Al2BiSbO8 (space group Cmmm) by DFT-PBEsol -> S-wave velocity of the polycrystalline material 4.027 km s⁻¹, elastic-constant Debye temperature TD 604.5 K
Mn3CuN (space group P-4m2) by DFT-r2SCAN -> calculated band gap 0.00 eV
ordered In0.4Al0.4Ga0.2Sb0.8As0.2 (space group Imm2) by DFT (LDA) (remark: doubtful: it includes the strain energy of another functional's geometry) -> heat of formation -0.13 eV atom⁻¹
BaAl2O4 (space group P6322), +3.6% shear strain between [1-100] and [0001] by DFT-HSE06 -> calculated band gap 5.68 eV; vs experiment: unstrained BaAl2O4 (P63): band gap = 5.8 eV (approximate)
Sr2NF (space group Fd-3m) by DFT-r2SCAN -> CBM effective mass 0.39 mₑ
Ru2IrNi2Al5 (space group P4mm), -1.5% uniaxial strain along [100] by DFT-r2SCAN -> electrical resistivity at 300 K 11.0 uOhm cm
MgZr2Al (space group P4/mmm) by DFT-HSE06 (remark: without LO-TO splitting) -> ω_max(Γ) 295 cm⁻¹
Rb2LaScS4 (space group P2/m) by DFT-PBEsol -> heat of formation -1.82 eV atom⁻¹
LaGa6Si (space group P4/mmm) by DFT-r2SCAN -> ρab (phonon-limited, 300 K) 17.30 uOhm cm, phonon-limited resistivity along the c axis at 300 K 89.84 uOhm cm, λe-ph 0.826, electron mean free path λ (300 K) 5.085 nm
Sn3Si2 (space group Imm2), -1% uniaxial strain along [010] by DFT-PBEsol (remark: without LO-TO splitting) -> ω_max(Γ) 376 cm⁻¹
NbVAl6 (space group P4/mmm) by r2SCAN+SOC -> heat of formation -0.41 eV atom⁻¹
MgZn2SSe2 (space group P3m1), on the lattice of MgCd2SSe2 by DFT (LDA) -> calculated band gap 0.47 eV